Computed values

## zircon (ZrSiO₄), nitrogen replacing oxygen (N_{O}), charge 0, spin 1/2, about Cs symmetry, nucleus: Zr with 7 O at 2.13 to 2.33 Å and 1 N at 2.28 Å, 2.28 Å from the atom with the most spin
r2SCAN on HSE06 geometries results
remark: the isotropic part lacks core polarization; in a test radical the isotropic part was over 25% off the all-electron value
axial ⁹¹Zr hyperfine coupling b (A∥ = a + 2b): 0.47 MHz

## elementary step CH₃NH₂* → CH₃NH* + H* on the Si-terminated (011) surface of MnP-type RhSi (axes b < a < c)
harmonic transition-state theory on RPBE//rev-vdW-DF2 results
log10 of the forward rate constant in s⁻¹ (200 °C): 5.7
log10 of the forward rate constant in s⁻¹ (300 °C): 7.0
log10 of the forward rate constant in s⁻¹ (400 °C): 7.9
log10 of the backward rate constant in s⁻¹ (300 °C, per site at unit coverages): 5.3
log10 of the reaction probability per collision from the gas (300 °C): -3.3

## ZrO₂ with the monoclinic P21/c structure, Sr acceptors on 6.25% of the cation sublattice, O-site vacancies (3.12%) providing charge compensation, lattice-matched to the polar phase's (001) plane under +2% biaxial strain, own minimum-energy orientation, cation disorder from a single Zr₃₀Sr₂O₆₂ SQS
r2SCAN+rVV10 results
remark: the monoclinic phase is strongly distorted
density: 5.676 g/cm³
effective polar phonon frequency: 326 cm-1

## gas-phase dissociative electron attachment e⁻ + MgH(OEt) → Mg(OEt)⁻ + H
B2GP-PLYP-D3(BJ)//ωB97X-D3(BJ) results
remark: not checked against measurements
thermochemical threshold energy at 0 K: 1.74 eV

## the aqueous equilibrium [MoF4(H2O)2] + F⁻ ⇌ [MoF5(H2O)]⁻ + H2O
r2SCAN-D4/SMD//B3LYP-D4 with no outer waters results
remark: the same calculation in ωB97M-V/SMD missed its lab check; the method's mean absolute error on like measurements is 8.8 log units; a structure keeps a stray imaginary mode
log10 of the binding constant at 25 °C: 19.7

## amorphous oxide with a metal composition of In:Ga:Zn = 4:1:1, In atom (bonded to 5 O at 2.05 to 2.16 Å), defect-free, melt-quenched sample 3
LAK on r2SCAN geometries results
remark: such values missed their lab check, which had only other elements; a learned potential made the glass
quadrupole coupling C_Q of ¹¹⁵In: 180 MHz

## the aqueous cleavage of the Ge-Si bond of Ge(SiH3)(OH)2-SiH3 (a cluster model of SiGe) by F⁻, 1 further explicit water, etchant at 1 mol/L, associative path
ωB97M-V/C-PCM//B3LYP-D4 results
remark: this method missed its lab check; with so few waters the separated reactants lie too high, so the etchant seems too reactive; ωB97M-V's barriers for Ge and SiGe are far above those from measured etch rates
Gibbs energy barrier at 25 °C (largest rise from the reactants or any minimum reached first): 86.2 kJ/mol
log10 of the Eyring rate per bond in s⁻¹ (25 °C, 1 mol/L of etchant): -2.3

## molybdenite (MoS₂) [P6₃/mmc], manganese replacing molybdenum (Mn_{Mo})
r2SCAN+rVV10 results
unpaired electrons (charge 0): 1
unpaired electrons (charge -1): 2
unpaired electrons (charge -2): 3
local moment on the Mn atom (charge 0, in its PAW sphere): 1.92 μB
local moment on the Mn atom (charge -1, in its PAW sphere): 2.15 μB
local moment on the Mn atom (charge -2, in its PAW sphere): 2.53 μB

## C in place of one Rh atom 2.3 Å below the Al/Rh-terminated RhAl(110) surface, C relaxes off the site
rev-vdW-DF2 results
remark: metastable, as the impurity lies over 1 eV lower away from the site
height of C above the clean surface's top atoms: -2.94 Å
displacement of C from the lattice site: 1.01 Å
distance from C to the nearest Al: 2.06 Å
distance from C to the nearest Rh: 2.14 Å
Bader charge of C: -2.03 e
largest displacement of a host atom: 0.18 Å

## Al₂Cu [I4/mcm], molybdenum diffusion via vacancies, substitutional on the Al site, paired with V_Al
PBEsol on r2SCAN geometries results
remark: not checked against measurements; activation energies built on it missed their lab check
migration barrier (within the (110) plane): 1.28 eV
upper bound on the migration barrier (in all three dimensions): 2.83 eV
top of the highest hop in which the guest moves (above the lowest guest-vacancy pair): 1.28 eV

## wurtzite-structure ZnO with 16.7% of its cation sites occupied by Cd, σ = 0, single SQS configuration, Zn₄₀Cd₈O₄₈
r2SCAN results
remark: the same calculation in r2SCAN+rVV10 missed its lab check
optical permittivity perpendicular to c: 4.73
optical permittivity along c: 4.76

## B–O bond cleavage in adsorbed BO on Rh(111), leaving B* and O*
optB88-vdW//rev-vdW-DF2 results
remark: not checked against measurements
reaction energy (each species adsorbed separately): 1.12 eV

## the gas-phase reaction BiF2 → BiF + F
ωB97M(2)//PBE0-D3(BJ) results
remark: not checked against measurements; spin-orbit coupling is treated only roughly
bond dissociation enthalpy at 298 K: 363.3 kJ/mol

## amorphous Ta₂O₅ with 4.7 OH/nm², reaction [C5H7O2]* + Hf(NMe2)4 → NMe2* + [C5H7O2]Hf(NMe2)3* (Hf(NMe2)4 = tetrakis(dimethylamido)hafnium) at a full inhibitor layer of acetylacetone (enol) (bound by Hacac + OH* → C5H7O2* + H2O; 3.1 per nm²), less one molecule per cell,, in-plane cell area 1.27 nm², pressure of the gas 10 Pa
transition-state theory on HSE06-D3(BJ)//r2SCAN+rVV10 results
remark: not checked against measurements; from a constrained structure, not a true saddle; one patch of a glass that a learned potential made; other bonds change too; the product can fall back, so it assumes a further step that takes 1 s; the slab has a lower form; with estimated vibrations
log10 of the net rate per site in s⁻¹, ignoring competing reactions (150 °C): 0.7
log10 of the net rate per site in s⁻¹, ignoring competing reactions (250 °C): -2.9
log10 of the net rate per site in s⁻¹, ignoring competing reactions (350 °C): -5.6

## H-covered Si₀.₇₅Ge₀.₂₅(001)-(2×1) under −1.0% epitaxial strain, commensurate with Si, reaction Si2H6(g) + H* → SiH3* + SiH4(g) (exchange with a surface group; the molecule's Si atom gives one of its own H atoms to the leaving group, and takes the surface's) at a surface Si atom, lateral cell area of 2.36 nm²
transition-state theory on RPBE//r2SCAN+rVV10 results
remark: not checked against measurements; one random arrangement of the alloy
log10 of the rate of crossing the barrier in s⁻¹ (from the gas at 1 Torr, per free site, 400 °C): -12.5
log10 of the rate of crossing the barrier in s⁻¹ (from the gas at 1 Torr, per free site, 600 °C): -9.0
log10 of the rate of crossing the barrier in s⁻¹ (from the gas at 1 Torr, per free site, 800 °C): -6.8
log10 of the rate of crossing the barrier in s⁻¹ (from the gas at 1 Torr, per free site, 1000 °C): -5.3

## gaseous VBr2⁻, quintet, anion of: vanadium dibromide
ωB97M-V//ωB97X-D3(BJ) results
electronic energy of the triplet relative to the quintet: 0.32 eV

## the gas-phase ligand exchange SiH(CH3)3 + Si2H6 → SiH2(CH3)2 + CH3SiH2SiH3
ωB97M-V//ωB97X-D3(BJ) results
remark: not checked against measurements
reaction enthalpy at 298 K: 6.2 kJ/mol
Gibbs energy of reaction at 100 °C and 1 bar: -0.6 kJ/mol
Gibbs energy of reaction at 200 °C and 1 bar: -2.1 kJ/mol
Gibbs energy of reaction at 300 °C and 1 bar: -3.7 kJ/mol
Gibbs energy of reaction at 400 °C and 1 bar: -5.1 kJ/mol

## three-coordinated Si defect (2 × Si, 1 × O neighbors) near the interface of Si(001) with HfSiO₄, 0.7 Å into the Si from interface 1, the upper (001) face of Si against HfSiO4, total charge 0, reaction: Si• + H2 → Si-H + H
RPBE results
remark: one path at one site in one model; the released atom ends up bonded, not free; the same calculation in HSE06 missed its lab check
forward barrier: 0.53 eV

## HfO₂ with the monoclinic P21/c structure, Be acceptors on 3.12% of the cation sublattice, O-site vacancies (1.56%) providing charge compensation, σ = 0, single SQS configuration, Hf₃₁BeO₆₃
r2SCAN results
mean static permittivity (at fixed strain): 17.3
lowest principal static permittivity (at fixed strain): 14.4
middle principal static permittivity (at fixed strain): 18.2
highest principal static permittivity (at fixed strain): 19.3

## t-HfO₂ (112) slab in vacuum (P42/nmc, 8 cation layers), planes indexed using lattice constants 3.6, 3.6, 5.2 Å, after adsorption of 3 H₂O on each face of the 36 Å² cell
PBEsol on r2SCAN+rVV10 geometries results
remark: not checked against measurements; it may have no barrier to the lower form; only metastable
energy relative to the bulk monoclinic (P21/c) phase and free H2O at 0 K: 69.9 meV per cation

## the gas-phase dissociative electron attachment e⁻ + TiHCl → TiH + Cl⁻
r2SCAN-D4//ωB97X-D3(BJ) results
remark: not checked against measurements
thermochemical threshold energy at 0 K: 1.28 eV

## aqueous oxidation of the Si-Si bond of SiF-Si across the dimer of a nine-atom cage cut from Si(100) and capped with H (a cluster model of silicon) by H2O2, stepwise oxidative pathway, 1 M etchant, 3 added explicit waters
ωB97M-V/SMD//B3LYP-D4 results
remark: this method missed its lab check
Gibbs energy of the reactant complex relative to the separated reactants (25 °C): 29.8 kJ/mol
Gibbs energy of the intermediate relative to the separated reactants (adduct, 25 °C): 71.0 kJ/mol
Gibbs energy of the second transition state relative to the separated reactants (Si-O forms, Si-Si breaks, O-O breaks and 2 H transfers, 25 °C): 85.9 kJ/mol
Gibbs energy of the product complex relative to the separated reactants (25 °C): -481.7 kJ/mol

## TaF₃* + NH₃* formation from Ta(NH₃)F₃* on the (101̄1) plane of ε-TaN with a terminating N layer
optB88-vdW//rev-vdW-DF2 results
remark: the same calculation in rev-vdW-DF2 missed its lab check
activation barrier from the adsorbed reactant: 0.36 eV

## Si2ON2 [Cmc21], Sn on Si's site
HSE06 results
remark: this charge state isn't settled
distance from the Sn atom to its nearest neighbour, O (charge 0): 1.91 Å
displacement of the Sn atom from the lattice site (charge 0): 0.13 Å
distance from the Sn atom to its nearest neighbour, N (charge -2): 2.06 Å
displacement of the Sn atom from the lattice site (charge -2): 0.58 Å